Calculated properties

* tetragonal TiTaRu2 (space group P4/mmm, #123), (1 1 0) slab, film thickness 6.6 Å: DFT (PBE) surface energy γ 2.3 J/m2
* β-InGaO3, (0 0 1) slab, film thickness 17.9 Å: MACE-MPA-0 (machine-learned potential) surface energy γ 1.3 J/m2
* monoclinic ordered Hf0.5Zr0.5H2 (space group C2/m, #12), (0 1 0) slab, film thickness 7.0 Å: PET-MAD-S 1.6 (machine-learned potential) surface energy γ 1.8 J/m2
* orthorhombic ordered Hg0.4Zn0.6Se0.2Te0.8 (space group Imm2, #44), (0 1 0) slab, film thickness 4.3 Å: PBE+D3 (remark: doubtful: it includes the strain energy of another functional's geometry) surface energy γ 0.4 J/m2